Calculated properties

HSE06 (relaxed in HSE06) run on hydrogen interstitial defect in a-Ga-Zn-O, Ga/Zn = 1/5 (remark: a learned potential made the glass; not checked against measurements; the RPA puts such levels lower in energy; some of its traps are shallow in r2SCAN, and may ionise in a larger cell) finished: σ[ε(+1/-1)], site-to-site = 0.20 eV, standard deviation among sites of the charge-state transition level (+1/-1), after any energetically downhill hop in either charge state = 0.20 eV